the gas-phase dissociation Pd(CO)3⁻ → Pd(CO)2⁻ + CO
functional: ωB97M-V//ωB97X-D3(BJ)
remark: not checked against measurements
reaction energy for dissociation at 0 K: 0.88 eV

silicon–cadmium neutral-atom pair in isolation, lowest of the calculated electronic states
functional: scalar-relativistic r2SCAN
E(HOMO) at a distance of 0.2 Å: -6.36 eV
E(HOMO) at a distance of 0.25 Å: -6.98 eV
E(HOMO) at a distance of 0.3 Å: -7.27 eV
E(HOMO) at a distance of 0.35 Å: -7.65 eV
E(HOMO) at a distance of 0.4 Å: -7.22 eV
E(HOMO) at a distance of 0.45 Å: -6.67 eV

the reaction cyclo[CH(CH2CH3)CH2CH2CH2CH2]* → cyclo[C(CH2CH3)CH2CH2CH2CH2]* + H* on Ru(10-15)
functional: rev-vdW-DF2
d(C–H) at the transition state for the bond being cleaved: 1.53 Å
rigid-slab imaginary frequency at the first-order saddle point, given as a positive number: 851 cm-1
net Bader charge of the adsorbate at the transition state: -0.02 e
zero-point energy correction to the forward activation energy: -0.18 eV

amorphous Si3N4 film surface with NH2 and NH site densities of 4.3 and 4.3 nm⁻², respectively, (cyclopentadienyl)tris(dimethylamido)hafnium adsorbed on a full inhibitor layer of trichloro(propyl)silane (bound by Si(nPr)Cl3 + H* → SiC3H7Cl2* + HCl; 2.6 per nm²), less one molecule per cell,, supercell area 1.16 nm², p_gas = 10 Pa
functional: transition-state theory on HSE06-D3(BJ)//r2SCAN+rVV10
remark: not checked against measurements; one patch of a glass that a learned potential made; the slab has a lower form; with estimated vibrations
log₁₀ of the equilibrium fractional surface coverage of the undissociated molecule at 250 °C, reactions excluded: -8.5

Pca2_1 HfO2 (001) slab in vacuum (2 cation layers), polar axis ∥ c, adsorbate-free, P+ and P− faces refer to the as-cut slab
functional: LDA on r2SCAN+rVV10 geometries
remark: not checked against measurements; the film left that phase as it relaxed, and what it became depends on the search
slab energy in excess of the bulk crystal divided by the total area of both surfaces: 1.656 J/m²
E_rel (reference: bulk monoclinic P21/c): 1402.4 meV per cation
electron potential energy in vacuum outside the positive polar surface minus that outside the negative one: 0.00 eV

single Pd atom on freestanding monolayer 1H-MoS2 with a V_Mo defect
functional: RPBE on r2SCAN+rVV10 geometries
remark: the same calculation in r2SCAN+rVV10 missed its lab check
adsorption energy at the most stable site, relative to the isolated atom (positive = bound): 4.99 eV
energy of the transition state for crossing the sheet, with the free atom as zero: -4.66 eV
ΔE at the most stable site, relative to an adatom on the defect-free sheet: -3.47 eV
energy change from an adatom on the pristine sheet to the transition state for crossing the sheet: -3.13 eV

gaseous WClBr2, name: dibromochlorotungsten
functional: ωB97X-D3(BJ)
net atomic charge of tungsten in the Hirshfeld scheme: 0.36 e
net atomic charge of chlorine in the Hirshfeld scheme: -0.13 e
Hirshfeld (stockholder) charge of each Br atom: -0.11 e
Hirshfeld Nα − Nβ for the W atom: 2.66
Hirshfeld Nα − Nβ for the Cl atom: 0.12
unpaired spin population on each bromine from Hirshfeld analysis: 0.11

trigonal ditantalum nitride (Ta2N) (space group P-31m), interstitial Cl atom, minimum-energy position, for HCl decomposing to dissolved Cl and free H2
functional: PBEsol on rescaled r2SCAN geometries
remark: not checked against measurements; the lowest interstitial has a host atom off its site, which may take a high barrier to reach
dissolution energy neglecting zero-point vibrations: 5.85 eV
ZPE-corrected solution energy (ZPE from r2SCAN): 5.87 eV

gas-phase reaction [BMe2(NMe2)]2 → 2 BMe2(NMe2)
functional: CCSD(T)//PBE0-D3(BJ)
remark: not checked against measurements
dissociation enthalpy (T = 298 K): 56.6 kJ/mol

elementary step RhF(ads) → Rh(ads) + F(ads) on the Si-terminated (011) surface of MnP-type RhSi (axes b < a < c)
functional: r2SCAN+rVV10//rev-vdW-DF2
remark: this method puts whole depositions too far uphill; a bond is so stretched that an adsorbate may be little more than its pieces
reaction energy with each species adsorbed separately: -0.79 eV

amorphous form of InGaZnO4, In atom (bonded to 6 O; 3.68 Å from the defect) at an O vacancy holding two H (charge +2; as one H on metal and a hydroxyl; the missing O was bonded to 2 Ga and 1 Zn; nearest metals Ga at 2.0 Å, Zn at 2.1 Å, Ga at 2.5 Å, Ga at 3.1 Å and In at 3.4 Å)
functional: r²SCAN
remark: not checked against measurements; a learned potential made the glass; without the cell's charged background, about 0.2 eV higher per unit of positive charge; with the core hole its sign may differ
initial-state In 1s core-level binding energy shift relative to the In average in the defect-free film: -0.16 eV
initial-state ΔBE(In 1s) vs. the same atom without the defect: 0.02 eV

Ge (Fd-3m) with Sb on 3.12% of the Ge sites (1.4×10²¹ cm⁻³), periodic array of neutral dopants, at the undoped r2SCAN lattice, no spin-orbit coupling, conduction band edge taken at L
functional: TASK on r2SCAN geometries
remark: not checked against measurements
Fermi velocity relative to that of the undoped band, corrected for supercell zone folding: 1
Fermi-surface spectral weight of the unfolded band: 97 %
Sb band character at EF: 7.2 %
pre-doping band weight on the replaced atom at EF: 3.1 %

the gas-phase dissociative ionization e⁻ + CoCl(CO) → Co(CO) + Cl⁺ + 2 e⁻
functional: B2GP-PLYP-D3(BJ)//ωB97X-D3(BJ)
remark: not checked against measurements
thermochemical threshold at 0 K: 17.79 eV

Si4O5N2/Si(001), added F atom (bonded to 1 Si at 1.64 Å; 0.9 Å into the Si from the interface) at a Si dangling bond (backed by three Si, a centre of the Pb family) with added F (charge 0; 0.9 Å into the Si from the interface) in a stack
functional: PBEsol ΔSCF on HSE06 geometries
remark: atoms' shifts narrowly missed their lab check; one small model of the interface
F 1s peak position in binding energy (zero at the Si VBM, one-point experimental calibration): 685.29 eV

nitrogen–copper neutral-atom pair in isolation, lowest electronic state found, relative to the separated-atom limit
functional: scalar-relativistic ωB97M-V
remark: not checked against measurements
interaction energy at a separation of 1.5 Å: -0.910 eV

gas-phase dissociative ionization e⁻ + BH(NHMe)2 → BH(NHMe)⁺ + NHMe + 2 e⁻
functional: ωB97M-V//ωB97X-D3(BJ)
remark: not checked against measurements
thermochemical threshold at 0 K: 11.80 eV

amorphous In-Ga-Zn oxide (In:Ga:Zn = 2:1:1), In atom (bonded to 6 O at 2.14 to 2.28 Å), defect-free, quenched sample 3
functional: HSE06 on r2SCAN geometries
remark: such values missed their lab check, which had only other elements; a learned potential made the glass
¹¹⁵In NMR quadrupolar coupling parameter C_Q: 183 MHz

bare Mo(110), MoOCl4 adsorbed on a full inhibitor layer of butanethiol (bound by BuSH → C4H9S* + ½ H2; 5.9 per nm²), 1.54 nm² cell, gas at 10 Pa
functional: transition-state theory on optB88-vdW//r2SCAN+rVV10
remark: not checked against measurements; each molecule is taken to wait as the bound ion; it binds more strongly between the inhibitors; the adsorbed precursor is ionized, so this holds only at about one per cell; with estimated vibrations
log₁₀ of the equilibrium fractional surface coverage of the undissociated molecule at 400 °C, reactions excluded: -0.2

silicon-I, Zn–Fe defect pair (Zn_{Si}–Fe_{i}), charge -1, spin 3/2, about C3v symmetry, nucleus: Si with 4 Si at 2.34 to 2.39 Å and 1 Fe at 2.46 Å, 2.46 Å from the atom with the most spin, mean of 3 alike
functional: DD-PBE0 on HSE06 geometries
Voronoi atomic spin population ρ: 0.037 electrons

Mo80P20 with an amorphous structure, melt-quench model
functional: r2SCAN on PBEsol geometries
remark: a learned potential made the glass
approximate Mo contribution to the projected density of states at the Fermi level: 98 %
approximate P contribution to the projected density of states at the Fermi level: 2 %

gas-phase ion-pair formation e⁻ + GeMe2F2 → GeMe2F⁺ + F⁻ + e⁻
functional: ωB97M-V//ωB97X-D3(BJ)
remark: not checked against measurements
thermochemical threshold at 0 K: 9.36 eV

aqueous cleavage of the Si-Si bond of Si(OSiH3)(SiH3)(OH)-SiH3 (a cluster model of silicon with oxygen) by HF, associative pathway, 3 additional explicit waters, etchant concentration 1 mol/L
functional: ωB97M-V/C-PCM//B3LYP-D4
remark: this method missed its lab check; the change with temperature is unreliable
log10 of the Eyring rate constant per bond (s⁻¹) at 80 °C and 1 M etchant: -1.1

c-Si (Fd-3m) at a substitutional As doping level of 3.9×10²⁰ cm⁻³ (atomic fraction 0.781%), neutral dopants arranged periodically, fixed undoped r2SCAN cell, without spin-orbit interaction
functional: HSE06 on r2SCAN geometries
remark: not checked against measurements
Fermi velocity relative to that of the undoped band, corrected for supercell zone folding: 0.99
Fermi-surface spectral weight of the unfolded band: 90 %
As band character at EF: 3.6 %
pre-doping band weight on the replaced atom at EF: 0.8 %

a shorted capacitor of wurtzite GaN (0001) between Ti-ended TiB2(0001) electrodes, 8 cation planes thick, AlB2-type TiB2 strained to fit the film, abrupt single-domain model
functional: r2SCAN+rVV10
remark: not checked against measurements
mean cation–anion relative polar displacement along the plane normal in the bulk: 0.64 Å

the aqueous conversion of [VO(C6H5O2)(OH)2] (tetrahedral, singlet, ligand bound by 1 phenolic O, protonated at phenolic O) to [VO(C6H5O2)(OH)2(H2O)] (trigonal bipyramidal, singlet, ligand bound by 1 phenolic O, protonated at phenolic O), balanced by liquid water; ligand, in any protonation state: catecholate
functional: LC-ωPBE-D3(BJ)/SMD//B3LYP-D4 with no outer waters
remark: not checked against measurements
standard free energy change ΔG° at 25 °C: 11.4 kJ/mol

interstitial O atom beneath the Al(111) surface, O areal density 2.0 nm⁻², energetically preferred site in the top 2.15 Å of the solid
functional: rev-vdW-DF2
remark: this method missed its lab check on pure metals
E_abs(O) relative to gas-phase H2O minus H2 (negative = energetically favorable): -1.42 eV
relative energy vs. surface O: 0.63 eV

strained Si0.5Ge0.5(001)-(2×1):H, lattice-matched in plane to Si (−2.0%), with the reaction site excluded from the H coverage, reaction Si2H6(g) → SiH3* + SiH3* (dissociative adsorption; SiH3 goes to the Si atom and SiH3 to the Ge atom) at the two atoms of one dimer (bare Si and bare Ge), A = 2.36 nm² per surface cell
functional: RPBE//r2SCAN+rVV10
remark: not checked against measurements; one random arrangement of the alloy
E_ads before reaction (negative = bound): 0.27 eV
energy of reaction, from isolated reactants to product: -1.44 eV

orthorhombic ReTaSi (space group Ima2), after r2SCAN structural relaxation, unit cell with c < a < b
functional: LAK
ballistic conductance per unit area across the (111) plane: 0.145 ×10¹⁵ S/m²

hexagonal tantalum nitride (TaN) (space group P-6m2), vacancy-mediated Ta self-diffusion, self-diffusion, μ limits set by elemental reference phases or by vacancy formation energy reaching zero, no competing compounds included
functional: r²SCAN
remark: this method missed its lab check; diffusion in real samples may be far faster
activation energy of diffusion with equilibrium vacancies, Ta-rich: 7.52 eV
activation energy of diffusion with equilibrium vacancies, N-rich: 4.87 eV

antipolar orthorhombic (Pbca) HfO2 with Al on 12.5% of the cation sites and F on 6.25% of the anion sites, stress-free, one quasi-random Hf28Al4O60F4 cell
functional: DFT-LDA
remark: not checked against measurements; a more distorted form of the stress-free polar phase is lower
energy difference from the polar Pca2_1 phase, E − E(Pca2_1): -5.9 meV per formula unit

Gd-substituted polar orthorhombic ZrO2 with Gd on 6.25% of cation sites and 1.56% of the O sites vacant to compensate it, Zr30Gd2O63 SQS supercell, one configuration, matched to the polar phase's (111) plane at +2% biaxial strain, own lowest-energy orientation
functional: r2SCAN+rVV10
Gd effective coordination number: 6.9
average first-shell bond length of Gd: 2.337 Å
Zr effective coordination number: 6.5
average first-shell bond length of Zr: 2.151 Å
O effective coordination number: 3.3
average first-shell bond length of O: 2.158 Å

thermal ALD of WSi2 on the Si-terminated (112) face of WSi2 in its tetragonal structure (WOCl4 pulse then SiH2I2 pulse), doses: 10 Pa for 2 s then 100 Pa for 10 s, with 5 s purges
functional: a mean-field microkinetic model on RPBE//rev-vdW-DF2 (worse than guessing on published processes)
remark: this model missed its lab check; some by-products' volatility is assumed; saturation is unsure, as dense layers rebuild the surface; no growth of WSi2; that may be false, as this functional puts deposition too far uphill; not yet steady
net growth per cycle of silicon at a deposition temperature of 400 °C: 0.00 atoms/nm²
net growth per cycle of tungsten at a deposition temperature of 400 °C: 0.0056 atoms/nm²